Calculated properties

## PbZrO3 (space group P21/m), -1.2% [010] uniaxial strain
DFT (r2SCAN) results
remark: doubtful
hole mass (harmonic mean over directions): 1.756 m_e

## C5H4Cl2OS2 (space group C2/c)
r²SCAN+D3(BJ) results
hole mass (harmonic mean over directions): 1.514 m_e
shear modulus (Hill average): 7.11 GPa
Young's modulus (Hill average): 17.76 GPa
Poisson's ratio (Hill average): 0.249

## RbKCdTe (space group F-43m)
MGGAC results
hole mass (harmonic mean over directions): 0.420 m_e

## CsRbNaAs (space group P63mc), pressurized to 1 GPa
r²SCAN+D3(BJ)-ATM results
remark: doubtful
hole mass (harmonic mean over directions): 3.376 m_e

## Sr3Ta2O8 (space group R-3m)
mBJ results
remark: doubtful
hole mass (harmonic mean over directions): 2.795 m_e

## In3GaAl2As6 (space group Cm)
TPSS results
hole mass (harmonic mean over directions): 0.088 m_e
median energy of the optical transitions: 3.526 eV

## CO (space group Pnma), pressurized to 0.5 GPa
BEEF-vdW results
remark: doubtful
hole mass (harmonic mean over directions): 5.711 m_e

## ScTlS2O8 (space group P-3m1)
MS0 results
remark: doubtful
hole mass (harmonic mean over directions): 3.217 m_e

## MgIn2SnO6 (space group P-3m1)
TASK results
hole mass (harmonic mean over directions): 1.475 m_e
median energy of the optical transitions: 9.614 eV

## CaHfN2O8 (space group P-3)
DFT-PBEsol results
remark: doubtful
hole mass (harmonic mean over directions): 1.739 m_e

## C7H5Br2NO2 (space group P-1), -3% uniaxial strain along [001], other dimensions held
optB88-vdW results
hole mass (harmonic mean over directions): 2.671 m_e

## Sn5SSe9 (space group P3m1)
HLE17 results
hole mass (harmonic mean over directions): 0.782 m_e